When MgPt2Ni (space group I4/mmm) is calculated with EAM (force field) (remark: doubtful: it relaxed to a cell whose proportions differ from the given one's by over 8%), the lowest zone-center optical phonon frequency (negative if imaginary) is 112.5 cm⁻¹.